First-principles data

At the TPSS level, CsCl-type strontium telluride (Pm-3m, no. 221) shows a m_e* of 0.37 m_e.

According to GLLB-SC, ZnAl2O4 spinel (Fd-3m) (+1.2% biaxial strain in the (111) plane) has a m_e* of 0.39 m_e.

According to DFT-PBEsol, LaSc3O6 (Imm2, no. 44) (-1% equibiaxial strain in (010)) has a m_e* of 1.63 m_e.

According to DFT (r2SCAN), Ga2TeSe4 (I4/m) (+2% uniaxial strain along [001], other dimensions held) has a m_e* of 0.26 m_e.

At the DFT (r2SCAN) level, α-boron (R-3m, no. 166) ((11-20) plane strained biaxially by +2.4%, remaining dimensions unchanged) shows a m_e* of 0.56 m_e. In the lab, unstrained B (β-rhombohedral, R-3m) shows an electron mass of 4.5 m_e.

At the HSE06+D3 level, W2MoSe4Te2 (P3m1, no. 156) (remark: doubtful) shows a m_e* of 0.47 m_e.

At the rVV10 level, GeClF3 (Cmc21, no. 36) (at 3 GPa) shows a m_e* of 0.55 m_e.

According to HLE16, Rb3SbO4 (Imm2, no. 44) (constrained to the Cs3SbO4 lattice) has a m_e* of 0.78 m_e.

At the DFT (r2SCAN) level, Pb3MoO6 (C2/m, no. 12) shows a m_e* of 0.70 m_e.

According to rev-vdW-DF2, tin disulfide (SnS2) (R-3m, no. 166) (at 2 GPa) has a m_e* of 0.37 m_e.

According to hybrid DFT (HSE06), Cs2PbTe2 (Ibam, no. 72) (-1.2% equibiaxial strain in (001)) (remark: doubtful) has a m_e* of 1.09 m_e.

At the DFT (LDA) level, MgAg2ZrSe4 (I-4, no. 82) (+1.2% equibiaxial strain in (001)) (remark: doubtful) shows a m_e* of 1.27 m_e.

According to HSE06+D3(BJ), C7H3ClN2O2 (P-1, no. 2) (at 3 GPa) (remark: doubtful) has a m_e* of 5.63 m_e.

According to DFT (LDA), MgAl2Se2S2 (C2, no. 5) has a m_e* of 0.39 m_e.

At the DFT (r2SCAN) level, Pb2OF2 (P42/nmc) shows a m_e* of 0.50 m_e.

According to DFT-PBEsol, LiNbOsSn (F-43m, no. 216) has a m_e* of 0.36 m_e.

According to LDA+SOC, xenon (Xe) (Fm-3m, no. 225) has a m_e* of 0.44 m_e.

At the optPBE-vdW level, Cu2HgSiS2TeSe (P1, no. 1) ((001) plane strained biaxially by -4.5%, remaining dimensions unchanged) shows a m_e* of 0.13 m_e.

According to AM05, Ag2PbMo2O8 (R-3m, no. 166) (remark: doubtful) has a m_e* of 1.38 m_e.

At the DFT (r2SCAN) level, Hg3Be5S7Se (P3m1) shows a m_e* of 0.27 m_e.

At the GLLB-SC level, Sn2BiScSe2S3 (Cm, no. 8) shows a m_e* of 0.25 m_e.

According to TASK, C4F6 (R-3m, no. 166) (at 3 GPa) (remark: doubtful) has a m_e* of 4.72 m_e.

According to rVV10, bromine (Br) (Pbcm, no. 57) has a m_e* of 1.05 m_e.

According to DFT (r2SCAN), Ga3B2As5 (Imm2, no. 44) has a m_e* of 0.32 m_e.